## IrHf2AgTe4 (Fd-3m)
r2SCAN results
density: 8.11 g/cm³
energy above competing phases: 287 meV/atom
cohesive energy: 4.48 eV/atom
states at Fermi level: 0.25 per eV per atom